Calculated properties

Q: What does PBEsol give for the band of the antisymmetric Si-O stretch of O bonded to two Si (one mode per cell) at the reacting site after the step O-H* + Si2Cl6 → O-Si(SiCl3)Cl2* + HCl (SiCl3 = trichlorosilyl) on amorphous SiO₂ with a surface OH density of 4.1 nm⁻² (supercell cross-section 1.5 nm²) (remark: not checked against measurements; one small patch, and a learned potential made the glass; the product may have lower forms; rough, from few k-points)?
A: The IR intensity per cell summed over both in-plane directions is 220 km/mol.

Q: What does PBEsol give for the band of the bend of H bonded to two Si (mixed with the bend of SiH bonded to two Si; the higher in wavenumber of 2 such; one mode per cell) at the reacting site after the step H* + H* → H2(g) (with both atoms from the first of two neighbouring top atoms that aren't dimerised (SiH-H and SiH-H); each site atom also has an outer H) on H-covered Si(001)-2×1 (2.4 nm² cell) (remark: not checked against measurements; the product may have lower forms)?
A: The IR intensity per cell with the field normal to the surface is 0.0 km/mol.

Task: estimate the r²SCAN+rVV10 result for the band of the Si-N stretch of NH2 bonded to Si (mixed with the motion of the slab's own bonds; 3 modes per cell) at the reacting site before the step N-H* + Hf(OMe)4 → N-Hf(OMe)3* + MeOH on β-Si₃N₄(0001) surface terminated with 6.0 NH₂ and 6.0 NH per nm² (supercell cross-section 1.5 nm²) (remark: not checked against measurements).
Answer: IR intensity per cell with the field normal to the surface 65 km/mol